{"formula": "gas-phase dissociative ionization e⁻ + Si(CH2Ph)F3 → SiF3⁺ + CH2Ph + 2 e⁻", "xc": "PBE0-D3(BJ)//ωB97X-D3(BJ)", "remark": "not checked against measurements", "thermochemical threshold energy at 0 K [eV]": 12.83}
{"formula": "ZnO", "case": "Ag_{Zn}-Vac_{O} pair, charge -1, atom: Ag with 3 O at 2.36 Å and 3 Zn at 2.55 to 2.56 Å, part of the defect", "xc": "r2SCAN ΔSCF", "remark": "such values missed their lab check, which had only other elements", "core-level Ag 3d binding-energy shift (relative to Ag on Zn's site at charge -1) [eV]": 1.22, "initial-state part of the Ag 3d shift (relative to Ag on Zn's site at charge -1) [eV]": 1.94, "final-state (screening) part of the Ag 3d shift (relative to Ag on Zn's site at charge -1) [eV]": -0.72}
{"formula": "GaInZnO4", "sg": "#160", "case": "Na_{Ga} defect, ordered model, charge -2, no free-carrier scattering, 1e20 defects/cm³, averaged over directions", "xc": "HSE06 (partly with r2SCAN force constants) + T-matrix and Boltzmann transport", "remark": "the same calculation in r2SCAN missed its lab check on dopants that give free carriers; the defect's scattering is probably a little low; the real, disordered material conducts heat much less well", "lattice thermal conductivity at 300 K (with only the defect's force-constant change) [W/(m K)]": 21.1}
{"formula": "a-Si3N4 with 4.3 NH2/nm² and 4.3 NH/nm²", "case": "reaction NH2* + aniline → NHPh* + NH3, 1.16 nm² cell", "xc": "HSE06-D3(BJ)//r2SCAN+rVV10", "remark": "not checked against measurements; its edge-sharing tetrahedra may be unusually reactive; one patch of a glass that a learned potential made; the slab has a lower form", "reaction energy (from the separated reactants to the adsorbed products) [eV]": -0.86, "reaction energy (from the separated reactants to the separated products) [eV]": -0.35, "desorption energy of the gaseous product [eV]": 0.51}